{"compound": "amorphous In-Ga-Zn oxide (In:Ga:Zn = 4:2:3)", "system": "O atom (bonded to 2 In and 1 Ga; 3.13 Å from the defect) at an O vacancy (charge 0; the missing O was bonded to 1 In, 1 Ga and 1 Zn; nearest metals Ga at 1.5 Å, Zn at 1.6 Å, In at 2.1 Å, In at 3.2 Å and In at 3.4 Å)", "method": "DFT (r2SCAN)", "remark": "such values missed their lab check; a learned potential made the glass", "¹⁷O quadrupolar coupling constant C_Q [MHz]": 4.77, "asymmetry parameter η of the electric field gradient tensor": 0.35}
{"compound": "amorphous In-Ga-Zn oxide (In:Ga:Zn = 2:1:2)", "system": "O atom (bonded to 2 In and 2 Zn; 3.37 Å from the defect) at interstitial H (charge -1; as H on metal; nearest metals Zn at 1.6 Å, Ga at 1.8 Å, In at 3.0 Å, Zn at 3.5 Å and In at 3.5 Å)", "method": "LAK on r2SCAN geometries", "remark": "such values missed their lab check; a learned potential made the glass; usually not the lowest form at this charge; includes a lasting rearrangement of the glass", "¹⁷O quadrupolar coupling constant C_Q [MHz]": 1.93}
{"compound": "amorphous In-Ga-Zn oxide (In:Ga:Zn = 5:1:6)", "system": "O atom (bonded to 1 In and 3 Zn; 3.07 Å from the defect) at an O vacancy (charge 0; the missing O was bonded to 1 In, 1 Ga and 2 Zn; nearest metals Ga at 1.5 Å, In at 2.0 Å, Zn at 2.1 Å, Zn at 2.8 Å and Zn at 2.9 Å)", "method": "LAK on r2SCAN geometries", "remark": "such values missed their lab check; a learned potential made the glass", "¹⁷O quadrupolar coupling constant C_Q [MHz]": 2.25}
{"compound": "amorphous InGaZnO₄ quenched at 270 K/ps", "system": "O atom (bonded to 1 In, 1 Ga and 1 Zn at 1.80 to 2.12 Å), quenched, defect-free, sample ID 2", "method": "r2SCAN with semicore states", "remark": "such values missed their lab check; a learned potential made the glass", "¹⁷O quadrupolar coupling constant C_Q [MHz]": 4.92}
{"compound": "amorphous In-Ga-Zn-O (In:Ga:Zn = 1:2:1)", "system": "O atom (bonded to 2 In and 2 Ga at 1.98 to 2.26 Å), quenched, defect-free, sample ID 1", "method": "r2SCAN with semicore states", "remark": "such values missed their lab check; a learned potential made the glass", "¹⁷O quadrupolar coupling constant C_Q [MHz]": -2.50}
{"compound": "amorphous In-Zn-O with In:Zn = 1:1", "system": "O atom (bonded to 3 In and 1 Zn; to 4 In and 1 Zn without the defect; 3.78 Å from the defect) at interstitial H (charge -1; as H on metal; nearest metals Zn at 1.7 Å, In at 1.8 Å, Zn at 2.7 Å, Zn at 2.8 Å and Zn at 2.8 Å)", "method": "HSE06 on r2SCAN geometries", "remark": "such values missed their lab check; a learned potential made the glass; usually not the lowest form at this charge", "¹⁷O quadrupolar coupling constant C_Q [MHz]": 3.78}
{"compound": "amorphous Ga-Zn-O with Ga:Zn = 2:1", "system": "O atom (of a hydroxyl; neighbours Ga at 1.91 Å (which has 4 O), Ga at 2.02 Å (4 O); H at 0.975 Å; 0.97 Å from the defect) at an O vacancy holding two H (charge +2; as one H on metal and a hydroxyl; the missing O was bonded to 3 Ga; nearest metals Ga at 1.6 Å, Ga at 2.0 Å, Ga at 2.7 Å, Ga at 3.4 Å and Ga at 3.4 Å)", "method": "LAK on r2SCAN geometries", "remark": "such values missed their lab check; a learned potential made the glass; includes a lasting rearrangement of the glass", "¹⁷O quadrupolar coupling constant C_Q [MHz]": -6.50, "asymmetry parameter η of the electric field gradient tensor": 0.56}
{"compound": "amorphous In-Zn-O with In:Zn = 1:5", "system": "O atom (bonded to 5 Zn; 2.96 Å from the defect) at interstitial H (charge +1; as a hydroxyl; nearest metals Zn at 2.4 Å, Zn at 2.5 Å, Zn at 2.5 Å, Zn at 2.6 Å and Zn at 2.7 Å)", "method": "HSE06 on r2SCAN geometries", "remark": "such values missed their lab check; a learned potential made the glass; includes a lasting rearrangement of the glass", "¹⁷O quadrupolar coupling constant C_Q [MHz]": -1.84}
{"compound": "amorphous In-Ga-Zn-O (In:Ga:Zn = 2:3:1)", "system": "O atom (bonded to 1 In, 2 Ga and 1 Zn; 2.56 Å from the defect) at an O vacancy (charge 0; the missing O was bonded to 1 In and 2 Ga; nearest metals Ga at 1.4 Å, Ga at 1.7 Å, In at 2.3 Å, Ga at 3.5 Å and Zn at 3.6 Å)", "method": "LAK on r2SCAN geometries", "remark": "such values missed their lab check; a learned potential made the glass", "¹⁷O quadrupolar coupling constant C_Q [MHz]": 2.70}
{"compound": "amorphous In-Ga-Zn-O (In:Ga:Zn = 4:1:1)", "system": "O atom (bonded to 2 In, 1 Ga and 1 Zn at 2.00 to 2.28 Å), quenched, defect-free, sample ID 4", "method": "r2SCAN with semicore states", "remark": "such values missed their lab check; a learned potential made the glass; the sign means little, as η is near 1", "¹⁷O quadrupolar coupling constant C_Q [MHz]": -4.22}
{"compound": "amorphous In-Ga-Zn oxide (In:Ga:Zn = 2:1:1)", "system": "O atom (bonded to 3 In; 3.27 Å from the defect) at interstitial H (charge -1; as H on metal; nearest metals In at 1.8 Å, Ga at 2.4 Å, In at 2.6 Å, In at 3.2 Å and Zn at 3.4 Å)", "method": "LAK on r2SCAN geometries", "remark": "such values missed their lab check; a learned potential made the glass; usually not the lowest form at this charge; includes a lasting rearrangement of the glass", "¹⁷O quadrupolar coupling constant C_Q [MHz]": -4.05}
{"compound": "amorphous In-Zn-O with In:Zn = 1:3", "system": "O atom (bonded to 1 In and 3 Zn; 3.39 Å from the defect) at interstitial H (charge -1; as a hydroxyl; nearest metals In at 2.4 Å, Zn at 2.5 Å, Zn at 2.6 Å, Zn at 2.8 Å and Zn at 2.9 Å)", "method": "HSE06 on r2SCAN geometries", "remark": "such values missed their lab check; a learned potential made the glass; it may ionize in a larger cell; metals trap two of the electrons, and in HSE06 such forms are almost never as stable as charge +1; includes a lasting rearrangement of the glass; the sign means little, as η is near 1", "¹⁷O quadrupolar coupling constant C_Q [MHz]": -2.08}
{"compound": "amorphous In-Ga-Zn-O (In:Ga:Zn = 1:3:2)", "system": "O atom (bonded to 2 Ga and 1 Zn; 3.51 Å from the defect) at an O vacancy holding one H (charge +1; as H on metal; the missing O was bonded to 1 In, 1 Ga and 1 Zn; nearest metals Zn at 1.8 Å, In at 2.2 Å, Ga at 2.7 Å, Zn at 3.3 Å and Zn at 3.7 Å)", "method": "DFT (r2SCAN)", "remark": "such values missed their lab check; a learned potential made the glass", "¹⁷O quadrupolar coupling constant C_Q [MHz]": 5.17, "asymmetry parameter η of the electric field gradient tensor": 0.39}
{"compound": "amorphous In-Ga-Zn-O (In:Ga:Zn = 2:2:1)", "system": "O atom (bonded to 2 In, 1 Ga and 1 Zn at 2.04 to 2.15 Å), quenched, defect-free, sample ID 1", "method": "DFT (r2SCAN)", "remark": "such values missed their lab check; a learned potential made the glass; the sign means little, as η is near 1", "¹⁷O quadrupolar coupling constant C_Q [MHz]": 3.20, "asymmetry parameter η of the electric field gradient tensor": 0.90}
{"compound": "amorphous Ga-Zn-O with Ga:Zn = 1:1", "system": "O atom (bonded to 1 Ga and 2 Zn at 1.86 to 1.98 Å), quenched, defect-free, sample ID 2", "method": "DFT (r2SCAN)", "remark": "such values missed their lab check; a learned potential made the glass", "¹⁷O quadrupolar coupling constant C_Q [MHz]": 5.30, "asymmetry parameter η of the electric field gradient tensor": 0.12}
{"compound": "amorphous In-Ga-Zn-O (In:Ga:Zn = 10:1:1)", "system": "O atom (bonded to 3 In; to 4 In without the defect; 3.80 Å from the defect) at an O vacancy (charge +2; the missing O was bonded to 3 In; nearest metals In at 2.3 Å, In at 2.3 Å, In at 2.5 Å, In at 3.1 Å and In at 3.2 Å)", "method": "DFT (r2SCAN)", "remark": "such values missed their lab check; a learned potential made the glass; the sign means little, as η is near 1", "¹⁷O quadrupolar coupling constant C_Q [MHz]": 4.23, "asymmetry parameter η of the electric field gradient tensor": 0.97}
{"compound": "amorphous In-Ga-Zn-O (In:Ga:Zn = 3:1:1)", "system": "O atom (bonded to 3 In and 1 Ga; 3.69 Å from the defect) at an O vacancy (charge +2; the missing O was bonded to 3 In; nearest metals In at 2.6 Å, In at 2.6 Å, In at 2.7 Å, In at 3.1 Å and In at 3.5 Å)", "method": "LAK on r2SCAN geometries", "remark": "such values missed their lab check; a learned potential made the glass", "¹⁷O quadrupolar coupling constant C_Q [MHz]": 2.85}
{"compound": "amorphous In-Ga-Zn-O (In:Ga:Zn = 1:1:2)", "system": "O atom (bonded to 1 In and 3 Zn; 3.62 Å from the defect) at an O vacancy (charge 0; the missing O was bonded to 1 In, 1 Ga and 2 Zn; nearest metals Zn at 1.6 Å, In at 1.9 Å, Zn at 2.3 Å, Ga at 2.5 Å and Zn at 3.2 Å)", "method": "LAK on r2SCAN geometries", "remark": "such values missed their lab check; a learned potential made the glass; it may ionize in a larger cell; includes a lasting rearrangement of the glass", "¹⁷O quadrupolar coupling constant C_Q [MHz]": -1.37}
{"compound": "amorphous In-Ga-Zn-O (In:Ga:Zn = 1:4:1)", "system": "O atom (bonded to 2 Ga and 2 Zn; 2.60 Å from the defect) at an O vacancy (charge 0; the missing O was bonded to 3 Ga; nearest metals Ga at 1.5 Å, Ga at 1.7 Å, Ga at 2.3 Å, Ga at 3.1 Å and Zn at 3.1 Å)", "method": "DFT (r2SCAN)", "remark": "such values missed their lab check; a learned potential made the glass", "¹⁷O quadrupolar coupling constant C_Q [MHz]": 3.15, "asymmetry parameter η of the electric field gradient tensor": 0.25}
{"compound": "amorphous In-Ga-O with In:Ga = 1:1", "system": "O atom (bonded to 3 Ga at 1.87 to 2.18 Å), quenched, defect-free, sample ID 2", "method": "r2SCAN with semicore states", "remark": "such values missed their lab check; a learned potential made the glass", "¹⁷O quadrupolar coupling constant C_Q [MHz]": 6.63}
{"compound": "amorphous Ga-Zn-O with Ga:Zn = 1:5", "system": "O atom (bonded to 3 Zn; 3.25 Å from the defect) at an O vacancy holding two H (charge 0; as two H on metals; the missing O was bonded to 4 Zn; nearest metals Zn at 1.7 Å, Zn at 1.8 Å, Zn at 2.8 Å, Zn at 2.9 Å and Zn at 3.7 Å)", "method": "LAK on r2SCAN geometries", "remark": "such values missed their lab check; a learned potential made the glass", "¹⁷O quadrupolar coupling constant C_Q [MHz]": 4.22}
{"compound": "amorphous In-Ga-O with In:Ga = 1:2", "system": "O atom (bonded to 2 In and 1 Ga at 1.94 to 2.13 Å), quenched, defect-free, sample ID 1", "method": "HSE06 on r2SCAN geometries", "remark": "such values missed their lab check; a learned potential made the glass", "¹⁷O quadrupolar coupling constant C_Q [MHz]": 5.41}
{"compound": "amorphous In-Ga-Zn-O (In:Ga:Zn = 2:1:3)", "system": "O atom (bonded to 1 In, 1 Ga and 2 Zn; 3.00 Å from the defect) at an O vacancy (charge 0; the missing O was bonded to 2 In, 1 Ga and 1 Zn; nearest metals Ga at 1.7 Å, In at 2.1 Å, In at 2.4 Å, Zn at 2.7 Å and Zn at 2.9 Å)", "method": "HSE06 on r2SCAN geometries", "remark": "such values missed their lab check; a learned potential made the glass; it may ionize in a larger cell", "¹⁷O quadrupolar coupling constant C_Q [MHz]": -1.78}
{"compound": "amorphous In-Zn oxide (In:Zn = 1:2)", "system": "O atom (bonded to 2 In and 2 Zn; 3.58 Å from the defect) at an O vacancy holding one H (charge -1; as H on metal; the missing O was bonded to 1 In and 2 Zn; nearest metals Zn at 1.8 Å, Zn at 2.0 Å, In at 2.2 Å, In at 3.2 Å and Zn at 3.3 Å)", "method": "HSE06 on r2SCAN geometries", "remark": "such values missed their lab check; a learned potential made the glass; it may ionize in a larger cell; metals trap two of the electrons, and in HSE06 such forms are almost never as stable as charge +1", "¹⁷O quadrupolar coupling constant C_Q [MHz]": 5.14}
{"compound": "amorphous In-Ga-O with In:Ga = 1:5", "system": "O atom (bonded to 1 In and 3 Ga at 1.95 to 2.19 Å), quenched, defect-free, sample ID 1", "method": "DFT (r2SCAN)", "remark": "such values missed their lab check; a learned potential made the glass", "¹⁷O quadrupolar coupling constant C_Q [MHz]": 1.91, "asymmetry parameter η of the electric field gradient tensor": 0.46}